Simulation summary

compound; space group; system; method; result
NiAuIn; P63/mmc; on the lattice of NiCoIn; DFT-PBE; "mean distance to the closest neighbouring atom 2.534 Å; average of the 11 shortest interatomic distances from the Au site 2.693 Å"
Pb₂SnNb₃O₉; No. 123; constrained to the Pb₂SnTi₃O₉ lattice; DFT-PBE; "mean distance to the closest neighbouring atom 2.142 Å; average of the 6 shortest interatomic distances from the Nb site 1.981 Å"
W3Pt; Pm-3m; on the lattice of Ni3Pt; DFT-PBE; "mean distance to the closest neighbouring atom 2.584 Å; average of the 12 shortest interatomic distances from the W site 2.584 Å"
CdSiN₂; No. 187; constrained to the HgSiN₂ lattice; PBE+D3(BJ); "mean distance to the closest neighbouring atom 1.978 Å; average of the 3 shortest interatomic distances from the Cd site 1.978 Å"
w-boron nitride; No. 186; +2.4% strain along [11̄00], no Poisson relaxation; DFT-PBE; "mean distance to the closest neighbouring atom 1.577 Å; minimum first-shell distance around B 1.577 Å; longest B–neighbour distance in the first coordination sphere 1.599 Å"
Y2TaNbO8; P2; +3% uniaxial strain along [010], other dimensions held; DFT-PBE; "mean distance to the closest neighbouring atom 1.989 Å; minimum first-shell distance around Nb 1.868 Å; longest Nb–neighbour distance in the first coordination sphere 2.005 Å"
MgSnO3; R32; +2.4% uniaxial strain along [11-20], other dimensions held; DFT-PBEsol; "mean distance to the closest neighbouring atom 2.058 Å; minimum first-shell distance around O 2.054 Å; longest O–neighbour distance in the first coordination sphere 2.245 Å"
MgInGaO₄; No. 160; constrained to the CdInGaO₄ lattice; DFT-PBEsol; "mean distance to the closest neighbouring atom 2.053 Å; average of the 4 shortest interatomic distances from the Mg site 2.055 Å"
BaSrF4; P4/mmm; +2% biaxial strain in the (100) plane, other dimensions held; DFT-PBE; "mean distance to the closest neighbouring atom 2.626 Å; minimum first-shell distance around Ba 2.702 Å; longest Ba–neighbour distance in the first coordination sphere 2.728 Å"
AlInO₃; No. 194; constrained to the ScInO₃ lattice; DFT-PBEsol; "mean distance to the closest neighbouring atom 2.048 Å; average of the 5 shortest interatomic distances from the Al site 1.988 Å"
Sr₂SnTiO₆; No. 87; (100) biaxial strain, ε∥ = -1.5%, ε⊥ = 0; DFT-PBEsol; "mean distance to the closest neighbouring atom 2.068 Å; minimum first-shell distance around Ti 1.928 Å; longest Ti–neighbour distance in the first coordination sphere 1.942 Å"
CuPt-ordered Ga₂PAs; -; constrained to the Al₂PAs lattice; DFT-PBE; "mean distance to the closest neighbouring atom 2.408 Å; average of the 4 shortest interatomic distances from the Ga site 2.433 Å"
cubic perovskite BTO; -; (001) biaxial strain, ε∥ = +2.4%, ε⊥ = 0; DFT-PBE; "mean distance to the closest neighbouring atom 2.210 Å; minimum first-shell distance around O 2.017 Å; longest O–neighbour distance in the first coordination sphere 2.065 Å"
TaAl2; Cmmm; on the lattice of TaZn2; DFT-PBEsol; "mean distance to the closest neighbouring atom 2.672 Å; average of the 12 shortest interatomic distances from the Al site 2.767 Å"
SrCaRu2O6; I-42m; +3% uniaxial strain along [100], other dimensions held; DFT-PBE; "mean distance to the closest neighbouring atom 2.112 Å; minimum first-shell distance around Sr 2.591 Å; longest Sr–neighbour distance in the first coordination sphere 2.830 Å"
LaBa₂TaO₆; No. 12; constrained to the LaPb₂TaO₆ lattice; DFT-PBEsol; "mean distance to the closest neighbouring atom 2.161 Å; average of the 4 shortest interatomic distances from the Ba site 2.702 Å"
HfWN₂; No. 156; constrained to the TiWN₂ lattice; DFT-PBEsol; "mean distance to the closest neighbouring atom 1.924 Å; average of the 4 shortest interatomic distances from the Hf site 1.989 Å"
MnP-type NiSi; Pnma; +6.75% shear strain between [100] and [001]; DFT-PBE; "mean distance to the closest neighbouring atom 2.275 Å; minimum first-shell distance around Ni 2.234 Å; longest Ni–neighbour distance in the first coordination sphere 2.724 Å"
BiSb3S2Te4; R3m; +2.4% biaxial strain in the (001) plane, other dimensions held; PBE+D3(BJ); "mean distance to the closest neighbouring atom 2.947 Å; minimum first-shell distance around S 2.751 Å; longest S–neighbour distance in the first coordination sphere 2.799 Å"
GaGe₂InTe₅; No. 156; constrained to the ScGe₂InTe₅ lattice; rev-vdW-DF2; "mean distance to the closest neighbouring atom 2.895 Å; average of the 6 shortest interatomic distances from the Ga site 2.964 Å"
ZrWO5; I4mm; on the lattice of TiWO5; DFT-PBE; "mean distance to the closest neighbouring atom 1.820 Å; average of the 5 shortest interatomic distances from the Zr site 1.948 Å"
Ge₅SiN₈; No. 82; (100) biaxial strain, ε∥ = -4.5%, ε⊥ = 0; DFT-PBEsol; "mean distance to the closest neighbouring atom 1.770 Å; minimum first-shell distance around Ge 1.795 Å; longest Ge–neighbour distance in the first coordination sphere 1.821 Å"
ruthenium monosilicide; No. 198; constrained to the FeSi lattice; DFT-PBEsol; "mean distance to the closest neighbouring atom 2.282 Å; average of the 13 shortest interatomic distances from the Ru site 2.521 Å"
Li₂SbVO₆; No. 148; constrained to the Li₂SbNbO₆ lattice; DFT-PBEsol; "mean distance to the closest neighbouring atom 1.940 Å; average of the 6 shortest interatomic distances from the V site 1.899 Å"